Calculated properties

According to PBEsol, N-doped rutile TiO2 with 1 N replacing O and 1 interstitial H per 8 formula units (energetically most favorable arrangement found, stress-free monoclinic cell (Cm), referred to ideal rutile axes with a ≤ b) (remark: not checked against measurements; its symmetry isn't settled) has a unit-cell edge length a of 4.558 Å, a cell parameter along the b axis of 4.667 Å, a c lattice parameter of 2.948 Å, a Vf.u. of 31.36 Å³ and a largest absolute difference between a cell angle and 90° of 0.2 degrees.